crystal, case, theory, remark, O 1s XPS binding energy shift vs. the mean over O atoms in the defect-free film [eV]
amorphous Ga-Zn-O with Ga:Zn = 1:2, "O atom (neighbours Ga at 1.87 Å (which has 4 O), Ga at 1.88 Å (4 O), Ga at 1.91 Å (4 O)), non-defective cell, melt-quench realization 3", HSE06 ΔSCF on r²SCAN geometries, not checked against measurements; a learned potential made the glass, 1.09